Formula  Symmetry  Case  Functional  Remark  Result  experiment
AmRbCO5  P63/mmc  -  PBEsol  doubtful  density of states within about 0.4 eV of the Fermi energy 0.438 states/eV per atom; DOS spin polarization near EF 100 %  -
Rh4Co3FeAs8  Cm  -  r2SCAN  -  density 8.936 g/cm^3; average nearest-neighbor distance ⟨dNN⟩ 2.374 Å; cell length a 10.90 Å; length of lattice vector b 7.102 Å; lattice constant c 8.081 Å; β (conventional cell) 132.4 degrees  -
Sr6ZnBi2  P-62m  -  PBEsol  -  density of states within about 0.2 eV of the Fermi energy 0.650 states/eV per atom; modulus of rigidity (Hill average) 15.47 GPa; Young's modulus (Voigt–Reuss–Hill average) 38.60 GPa; C11 45.08 GPa; C12 16.98 GPa; C13 17.16 GPa  -
Cu4PtMg  F-43m  In substituting for Mg, 1 in every 4 substituted  WC  -  density of states within about 0.4 eV of the Fermi energy 0.371 states/eV per atom  -
VNbP  P31m  -  HSE06  -  density of states within about 0.4 eV of the Fermi energy 0.431 states/eV per atom  -
ScSr2SbO6  C2/m  neutral missing O atom (4-fold site), relative to the pure elements, supercell of 30 atoms  HSE06  doubtful: it includes the strain energy of another functional's geometry  formation energy E_f 4.26 eV  -
Ge7S2Se3Te2  Cm  neutral F interstitial defect, relative to the pure elements, supercell of 42 atoms  r2SCAN  doubtful: the cells may differ in a second way, such as a distortion that only some of them made, so their differences needn't come from the stated change  formation energy E_f -2.40 eV  -
Bi4S5Se  C2/m  (010) face, 8.1-Å-thick slab  MS1  -  electron affinity χ 4.52 eV  -
InAgSe2  R-3m  Sn substituting for In, 1 in every 7 substituted  r2SCAN  -  cell length a 3.969 Å; lattice constant c 19.88 Å; mean distance between the dopant and its 6 nearest neighbours 2.794 Å; change in cell volume per atom 0.123 %  -
Ta2O5  Cmcm  neutral H interstitial defect, 42 atoms/cell  HSE06  -  calculated max. energy gap near EF 4.546 eV; calculated E_gap (HOMO-LUMO) 0.000 eV  undoped Ta2O5 (phase not stated): band gap 4.0 eV (approximate)
La2Ni3IrGe4  P4mm  neutral Ni vacancy (4-fold site), 30-atom cell, from the pure elements  PBEsol  -  formation energy E_f 0.98 eV  -
TiSe2  P63/mmc  -  r2SCAN+rVV10  -  density of states within about 0.4 eV of the Fermi energy 0.443 states/eV per atom  -
Cu4Ag2Ni  I4mm  -  TM  -  calculated E_gap 0.00 eV  -
Ga2SbBi  I-42d  -  PBEsol  -  formation energy -0.05 eV per atom  -
Na2RbAs  Pmmn  -  r2SCAN  -  modulus of rigidity (Hill average) 8.92 GPa; Young's modulus (Voigt–Reuss–Hill average) 22.48 GPa; highest Γ-point phonon frequency of the simulation cell 214.0 cm^-1; Voigt-Reuss-Hill Poisson ratio ν_VRH 0.260; longitudinal wave velocity of the polycrystalline aggregate 3.195 km s⁻¹; speed of sound (shear waves, polycrystal) 1.819 km s⁻¹  -
Ta5RhPt4  P4/mmm  -  HSE06  doubtful: it includes the strain energy of another functional's geometry  formation energy -0.74 eV per atom  -
Ga4Pd3IrCa2  C222  Cd substituting for Ga (site 1 of 3), 1 in every 12 substituted  PBEsol  -  energy of substitution 0.67 eV  -
Mn3MoCrV  I4/mmm  -  SevenNet-l3i5 (machine-learned potential)  -  Debye temperature ΘD from the average sound velocity 371.1 K  -
Al5NAs4  Cm  neutral missing Al atom (site 5 of 5), relative to the pure elements, supercell of 50 atoms  HSE06  doubtful: it includes the strain energy of another functional's geometry  formation energy E_f 2.99 eV  -
infinite-layer SrCuO2  P4/mmm  Br substituting for O, 1 in 16  HSE12s  -  density of states within about 0.4 eV of the Fermi energy 0.132 states/eV per atom  -
In4Se3S  -  Sb substituting for Se (site 3 of 3) in a sheet, 1 in every 12 substituted  LDA  -  M_tot per cell 1 μB; highest spin moment of any atom 0.468 μB  -
Ga2TeS  -  Zn substituting for Ga (next to 1 Ga, 1 S and 2 Te) in a sheet, 1 in every 16 substituted  PBEsol  -  M_tot per cell 0.998 μB; highest spin moment of any atom 0.093 μB  -
Ba3Si2GeO9  R-3m  -  LDA  -  formation energy -3.12 eV per atom  -
SnZnF6  R-3  (10-10) face, 7.6-Å-thick slab  BEEF-vdW  -  ionisation energy 8.87 eV  -
Ni12ZnSb3  P4/mmm  -  HSE06  -  bulk modulus 186 GPa  -
AlIr2W  -  (110) thin film, ~10 Å thick  optPBE-vdW  -  calculated E_gap 0.00 eV  -
GaMnMg14  P-6m2  -  r2SCAN  -  density of states within about 0.4 eV of the Fermi energy 0.386 states/eV per atom; DOS spin polarization near EF -17.93 %; highest spin moment of any atom 4.375 μB  -
AlFe4Si3  P4/mmm  -  HSE06  -  density of states within about 0.4 eV of the Fermi energy 0.152 states/eV per atom  -
GaCo2Zr5  I4/mcm  Cd substituting for Ga, 1 in every 4 substituted  PBEsol  -  density of states within about 0.4 eV of the Fermi energy 1.211 states/eV per atom  -
CoSc2Si2  C2/m  neutral missing Sc atom (6-fold site), 30 atoms/cell  LDA  -  density of states within about 0.4 eV of the Fermi energy 0.653 states/eV per atom  -
Pb7Se4Te3  Cm  Cl substituting for Se (site 2 of 4), 1 in every 12 substituted  SevenNet-0 (machine-learned potential)  -  energy of substitution -0.86 eV  -
PtGeS  Pca21  (100) surface, 11.7 Å film  N12-SX  -  calculated smallest valence-to-conduction band gap at the same k-point 0.695 eV  -